crystal & symmetry & functional & calculated least direct gap [eV] \\
\hline
monoclinic ClCuSTe & P21/c & HSE06 & 2.13 \\
monoclinic MoNbO6Rb & Cc & r2SCAN & 3.35 \\